Computed values

Q: What does r2SCAN+rVV10 give for the (001) surface plane of chalcopyrite AgGaTe$_2$ (outermost layer half a layer of Te, subsurface AgGa, from the bulk band edges)?
A: The VBM depth below vacuum is 4.78 eV.

Task: estimate the hybrid DFT (HSE06) result for the (21-1) surface of La3Y13O24 [C2] (ending in 2 O over O, from the bulk band edges).
Answer: VBM depth below vacuum 6.48 eV

Task: estimate the hybrid DFT (HSE06) result for the (100) surface plane of MoSb$_2$O$_6$ [P-1, triclinic] (outermost layer Sb, subsurface O and O, from the bulk band edges).
Answer: VBM depth below vacuum 5.76 eV

Q: What does DFT (r2SCAN) give for the (001) surface plane of Cu$_2$Sc$_2$O$_5$ [Pna2$_1$, orthorhombic] (outermost layer half a layer of O, subsurface Cu, from the bulk band edges)?
A: The VBM depth below vacuum is 6.05 eV.

Task: estimate the hybrid DFT (HSE06) result for the (001) surface plane of beta-Sn$_2$P$_2$O$_7$ [P-1, triclinic] (outermost layer Sn, subsurface O, from the bulk band edges).
Answer: VBM depth below vacuum 6.83 eV

Q: What does r2SCAN+U give for the (100) surface plane of K$_3$Co$_2$F$_7$ [C2, monoclinic] (outermost layer F, subsurface K, from the bulk band edges)?
A: The VBM depth below vacuum is 4.73 eV.

Task: estimate the hybrid DFT (HSE06) result for the (001) surface plane of Pb$_2$O$_3$ [P2$_1$/c, monoclinic] (outermost layer Pb (out of PbO), subsurface O, O (out of PbO), Pb, O, O, Pb, PbO, O, O, PbO and Pb, from the bulk band edges).
Answer: VBM depth below vacuum 5.90 eV

Task: estimate the DFT (r2SCAN) result for the (011) surface plane of CaBiVO$_5$ [Pbca, orthorhombic] (outermost layer O, subsurface CaV, from the bulk band edges).
Answer: VBM depth below vacuum 6.34 eV

Q: What does DFT (r2SCAN) give for the (010) surface plane of HoWB$_4$ [Pbam, orthorhombic] (outermost layer B, subsurface B and Ho, from the bulk band edges) (remark: 4f levels left out)?
A: The VBM depth below vacuum is 4.54 eV.

Q: What does r2SCAN+U give for the (100) surface plane of Fe(BF$_4$)F [C2/c, monoclinic] (outermost layer F, subsurface F and FeBF, from the bulk band edges)?
A: The VBM depth below vacuum is 6.82 eV.

Q: What does r2SCAN+rVV10 give for the (011) surface of ZrSnF6 [P2/c] (ending in F (out of ZrF) over F, F, Zr (out of ZrF) and SnF, from the bulk band edges)?
A: The VBM depth below vacuum is 7.93 eV.

Q: What does hybrid DFT (HSE06) give for the (1110) surface plane of ordered Mg$_{0.4}$Zn$_{0.6}$Se$_{0.2}$S$_{0.8}$ [I-4m2, tetragonal] (outermost layer Mg$_2$Zn$_3$SeS$_4$, subsurface Mg$_2$Zn$_3$SeS$_4$, from the bulk band edges)?
A: The VBM depth below vacuum is 6.84 eV.